Simulation summary

| Compound | Space group | Functional | Result |
|---|---|---|---|
| NbNi2Pt8 | C2/m | DFT-r2SCAN | average QTAIM atomic volume of Nb 11.2 Å³; average QTAIM atomic volume of Ni 10.3 Å³; average QTAIM atomic volume of Pt 16.3 Å³ |
| Ca3Ag2Si4 | C2/m | DFT-r2SCAN | average QTAIM atomic volume of Ca 14.4 Å³; average QTAIM atomic volume of Ag 26.1 Å³; average QTAIM atomic volume of Si 25.4 Å³ |
| Na4LaNp3Se8 | R-3m | r²SCAN+rVV10 | average QTAIM atomic volume of Na 9.7 Å³; average QTAIM atomic volume of La 21.7 Å³; average QTAIM atomic volume of Np 22.2 Å³; average QTAIM atomic volume of Se 38.1 Å³ |
| CsHg2MnI8 | P-1 | r²SCAN+U+rVV10 | average QTAIM atomic volume of Cs 41.6 Å³; average QTAIM atomic volume of Hg 27.2 Å³; average QTAIM atomic volume of Mn 12.9 Å³; average QTAIM atomic volume of I 46.2 Å³ |
| ximengite (BiPO4) | - | DFT-r2SCAN | average QTAIM atomic volume of Bi 18.1 Å³; average QTAIM atomic volume of P 2.8 Å³; average QTAIM atomic volume of O 15.7 Å³ |
| Ba3SiAs4 | Pnma | r²SCAN+rVV10 | average QTAIM atomic volume of Ba 28.4 Å³; average QTAIM atomic volume of Si 14.7 Å³; average QTAIM atomic volume of As 34.2 Å³ |
| Cs3Li2F6 | I4/mmm | DFT-r2SCAN | average QTAIM atomic volume of Cs 32.7 Å³; average QTAIM atomic volume of Li 3.4 Å³; average QTAIM atomic volume of F 16.2 Å³ |
| C7H7FN2S | P21/c | r²SCAN+rVV10 | average QTAIM atomic volume of C 10.1 Å³; average QTAIM atomic volume of H 4.9 Å³; average QTAIM atomic volume of N 15.1 Å³; average QTAIM atomic volume of S 31.1 Å³; average QTAIM atomic volume of F 15.7 Å³ |